clean silicon (100) surface with p(2×2) dimer buckling, band of the umbrella of CH3 bonded to Si (3 modes per cell) at the reacting site after the step SiMe3Cl → SiMe3* + Cl*, cell covering 1.2 square nanometres
functional: r²SCAN+rVV10
remark: not checked against measurements; this method's intensities are noisy on Si and Ge, and weak ones by twofold or more; the product may have lower forms
absolute IR intensity A per cell (E-field perpendicular to the surface): 7.2 km/mol

a-SiO₂ terminated by OH at an areal density of 4.1 nm⁻², band of the O-H stretch of hydrogen-bonded OH bonded to Si (the 2nd highest in wavenumber of 3 such; one mode per cell) at the reacting site after the step O-H* + SiMe3(NMe2) → O-SiMe2(NMe2)* + CH4, cell covering 1.5 square nanometres
functional: GGA-PBEsol
remark: not checked against measurements; one small patch, and a learned potential made the glass; the product may have lower forms; rough, from few k-points
in-plane IR intensity per cell (x + y): 1800 km/mol

NH₂/NH-terminated β-Si₃N₄(0001) (6.0 NH₂ nm⁻², 6.0 NH nm⁻²), band of the symmetric N-H stretch of weakly hydrogen-bonded NH2 bonded to Si (9 modes per cell), cell covering 1.5 square nanometres
functional: r²SCAN+rVV10
remark: not checked against measurements
absolute IR intensity A per cell (E-field perpendicular to the surface): 0.2 km/mol